DFT results

r2SCAN+rVV10 gives tetragonal IST (In3SbTe2) (I4/mmm) an absorption of a small sphere in water (400 to 700 nm) of 12 μm²/μm³ and an absorption of a small sphere in water (700 to 1350 nm) of 8.6 μm²/μm³.